According to GGA-PBEsol, a single Co adatom at a close-packed step on the Ta(110) surface (remark: the same calculation in r2SCAN+rVV10 missed its lab check on metal adatoms; functionals disagree on its spin) has an E_ads(step foot) relative to the gas-phase atom (negative = exothermic) of -6.113 eV.